willemite-II Si3N4, neutral O interstitial (O_{i}), 56-atom host supercell by GGA-PBEsol -> largest host-atom relaxation distance 0.528 Å
HfZrTiN3 (space group P3m1), neutral B interstitial (B_{i}), 24-atom host supercell by r²SCAN -> largest host-atom relaxation distance 0.598 Å
L12 Ni3Pd, neutral O interstitial (O_{i}), 32-atom host supercell by GGA-PBE -> largest host-atom relaxation distance 0.160 Å
MoSi2C3 (space group P3m1), neutral Cu interstitial (Cu_{i}), 24-atom host supercell by GGA-PBE -> largest host-atom relaxation distance 0.124 Å
Se (space group P3121), neutral Cu interstitial (Cu_{i}), 27-atom host supercell by PBE+D3(BJ) -> largest host-atom relaxation distance 0.445 Å
ordered Hf0.5Zr0.5O2 (space group P-4m2), neutral Zr interstitial (Zr_{i}), 24-atom host supercell by GGA-PBEsol -> largest host-atom relaxation distance 0.194 Å
ordered Zr0.5Ti0.5N (space group R-3m), neutral B interstitial (B_{i}), 32-atom host supercell by GGA-PBEsol -> largest host-atom relaxation distance 1.345 Å
Ni3Si (space group Pm-3m), neutral B interstitial (B_{i}), 32-atom host supercell by GGA-PBE -> largest host-atom relaxation distance 0.102 Å
SiO2 (space group P6322), neutral Li interstitial, 36-atom cell by GGA-PBE -> largest host-atom relaxation distance 0.491 Å
Co3Sn2S2 (space group R-3m), neutral Sn-on-Co antisite (SnCo), 28-atom host supercell by GGA-PBEsol -> largest host-atom relaxation distance 0.349 Å
ordered Sn0.75Ge0.25O2 (space group P2/m), neutral Li interstitial (Li_{i}), 24-atom host supercell by GGA-PBE -> largest host-atom relaxation distance 0.260 Å
Sn2GeSi5 (space group Pm), neutral Cu interstitial, 32-atom cell by LDA -> largest host-atom relaxation distance 0.069 Å
ordered Hf0.25Zr0.75O2 (space group Amm2), neutral O vacancy defect (VO) (site 3 of 6), 24-atom host supercell by r²SCAN -> largest host-atom relaxation distance 0.079 Å
In2Ge2O7 (space group Fd-3m), neutral O interstitial (O_{i}), 44-atom host supercell by r²SCAN -> largest host-atom relaxation distance 0.934 Å
Hf3Zr3Al2N2 (space group Amm2), neutral Al-on-Hf antisite (14-fold site), 30-atom cell by GGA-PBEsol -> largest host-atom relaxation distance 0.161 Å
ordered Hf0.25Zr0.5Ti0.25O2 (space group I-42m), neutral O vacancy defect (VO) (4-fold site), 24-atom host supercell by GGA-PBEsol -> largest host-atom relaxation distance 0.184 Å
Ca2Mg4AsN3 (space group Cm), neutral Ca interstitial (Ca_{i}), 50-atom host supercell by GGA-PBE -> largest host-atom relaxation distance 1.818 Å
BaPtSb (space group P-6m2), neutral Sb interstitial (Sb_{i}), 24-atom host supercell by GGA-PBEsol -> largest host-atom relaxation distance 2.669 Å
WMo2C3 (space group P-6m2), neutral H interstitial, 24-atom cell by r²SCAN -> largest host-atom relaxation distance 0.046 Å
ordered Ag2S0.5Se0.5 (space group Amm2), neutral Cu interstitial (Cu_{i}), 24-atom host supercell by GGA-PBE -> largest host-atom relaxation distance 1.135 Å
GaAlO3 (space group R3), neutral O interstitial (O_{i}), 40-atom host supercell by GGA-PBEsol -> largest host-atom relaxation distance 1.133 Å
ZrWC (space group P3m1), neutral H interstitial (H_{i}), 27-atom host supercell by GGA-PBEsol -> largest host-atom relaxation distance 0.052 Å
GaAl5As6 (space group C2/m), neutral As interstitial (As_{i}), 36-atom host supercell by GGA-PBE -> largest host-atom relaxation distance 1.979 Å
Li2CdGeO4 (space group C2221), neutral O vacancy (next to 1 Ge), 32-atom cell by GGA-PBE -> largest host-atom relaxation distance 0.493 Å
CdHgBe3Se5 (space group Imm2), neutral Se vacancy defect (VSe) (site 5 of 5), 50-atom host supercell by GGA-PBE -> largest host-atom relaxation distance 0.785 Å
NiPtF6 (space group R-3), neutral H interstitial (H_{i}), 32-atom host supercell by LDA -> largest host-atom relaxation distance 0.256 Å
FeNi3B4 (space group Pm), neutral O interstitial (O_{i}), 32-atom host supercell by GGA-PBEsol -> largest host-atom relaxation distance 0.389 Å
ordered Zn2Sn0.5Si0.5O4 (space group I-4), neutral H interstitial (H_{i}), 28-atom host supercell by GGA-PBEsol -> largest host-atom relaxation distance 0.247 Å
ordered Zn2Ge0.5Si0.5O4 (space group I-4), neutral Cu interstitial (Cu_{i}), 28-atom host supercell by GGA-PBEsol -> largest host-atom relaxation distance 1.196 Å
Na5ReO6 (space group C2/m), neutral O vacancy (site 1 of 2), 36-atom cell by GGA-PBEsol -> largest host-atom relaxation distance 0.375 Å
ordered W0.5Mo0.5S0.5Te1.5 (space group P3m1), neutral S interstitial (S_{i}), 24-atom host supercell by rev-vdW-DF2 -> largest host-atom relaxation distance 0.323 Å
moncheite (PtTe2), neutral O interstitial (O_{i}), 27-atom host supercell by PBE+D3(BJ) -> largest host-atom relaxation distance 0.372 Å